Calculated properties

Formula	Symmetry	Functional	Remark	Net moment [μB/atom]
GdFeO3-type RhBiO3	-	r²SCAN	-	0.00
hexagonal Zn6Sm2Ge3	P-62m	GGA-PBE	4f moments left out	0.00